Al_Ni substitutional defect 0.7 Å beneath the Ni-terminated (100) surface of δ-Ni2Si, unit cell with b < a < c, Al leaves the site during geometry optimization
functional: RPBE on rescaled rev-vdW-DF2 geometries
remark: the same calculation in rev-vdW-DF2 missed its lab check on pure metals; reference state: a host atom moved far off its site
segregation energy (from the like site 3.8 Å deep, negative if this site is favored): -0.54 eV

silicon carbide (SiC) (P63mc, hexagonal), one Ti atom replacing one Si atom at the (3,1)-type single Shockley SF on (0001), 4H polytype, Zhdanov stacking sequence running towards the silicon face, in the 0 charge state
functional: PBEsol on rescaled r2SCAN geometries (VASP)
remark: not checked against measurements
segregation energy (on the site nearest the fault plane, negative if bound, from the bulk's cubic site): 0.075 eV
segregation energy (on the lowest site near the fault, negative if bound, from the bulk's cubic site): -0.008 eV

substitutional Ta at a top-layer Si site of Co/Si-terminated CoSi(100)
functional: rev-vdW-DF2
remark: this method missed its lab check on pure metals
segregation energy (from the like site 4.4 Å deep, negative if this site is favored): -0.12 eV

ruthenium (Ru) (P63/mmc, hexagonal), substitutional Si solute on the Ru site at a coherent (10-12) twin boundary
functional: RPBE on r2SCAN geometries
remark: not checked against measurements; the reference site may not be converged
segregation energy (on the tighter site in the fault plane, negative if bound): -0.990 eV